First-principles data

## Ni3 P2 Pd1 (space group P6̄2m), (112̄3) facet, without spin polarization
DFT-r2SCAN results
surface energy γ: 1.1 J/m^2

## ordered Ag₂Se₀.₅S₀.₅ (space group P2₁), (102̄) facet
r2SCAN+rVV10 results
surface energy γ: 0.6 J/m^2

## tellurium dioxide (space group I4̄2d), (110) facet
r2SCAN+D4 results
remark: perhaps lowered by a distortion
surface energy γ: 0.5 J/m^2

## arsenic selenide (space group C2/m), (101) facet
r2SCAN+D4 results
surface energy γ: 0.2 J/m^2

## Rh2 Si1 (space group Fm3̄m), (110) facet
DFT-PBEsol results
surface energy γ: 2.1 J/m^2

## Fe3InO6 (space group Pc), (100) surface
DFT-r2SCAN results
surface energy γ: 1.2 J/m^2

## BaLaV2O6 (space group P4/mmm), (102) surface
DFT-r2SCAN results
surface energy γ: 1.3 J/m^2

## As1 Cu2 S4 Tl1 (space group I4̄2m), (301) facet
r2SCAN+rVV10 results
surface energy γ: 0.2 J/m^2

## C1 Mn3 V1 (space group P4/mmm), (110) facet
DFT-r2SCAN results
surface energy γ: 1.9 J/m^2

## Ni4 Sn4 Ta3 (space group I4̄2m), (101) facet, without spin polarization
DFT-r2SCAN results
surface energy γ: 1.8 J/m^2

## Ni2TiO4 (space group Fd-3m), (100) surface
r2SCAN+U results
surface energy γ: 1.6 J/m^2

## tellurium trioxide (space group Fddd), (111) facet
DFT-r2SCAN results
surface energy γ: 0.5 J/m^2

## H2 In1 O4 Tl1 (space group R3̄m), (0001) facet
r2SCAN+rVV10 results
remark: may be polar
surface energy γ: 1.5 J/m^2

## Si1 Ti2 (space group I4/mcm), (101) facet
DFT-r2SCAN results
surface energy γ: 2.3 J/m^2

## B1 Ni3 Sc1 (space group Pm3̄m), (111) facet, without spin polarization
DFT-r2SCAN results
surface energy γ: 1.8 J/m^2

## Bi1 Cl8 Sb1 (space group P2), (100) facet
r2SCAN+rVV10 results
surface energy γ: 0.1 J/m^2